Simulation summary

3C-SiC in F-43m, vacancy of Si, 3C polytype, charge +1, spin 1/2, about C2v symmetry, nucleus: C with 4 Si at 1.89 to 1.90 Å, 5.43 Å from the atom with the most spin, mean of 4 alike by DD-PBE0 on HSE06 geometries (remark: a lower, rearranged state exists; the state is in doubt; may be spin-contaminated) => isotropic ¹³C hyperfine coupling constant -7.42 MHz, anisotropic ¹³C HFC A_aniso (A∥ = A_iso + 2A_aniso) -1.52 MHz, integrated spin magnetization in the atom's Voronoi volume -0.013 electrons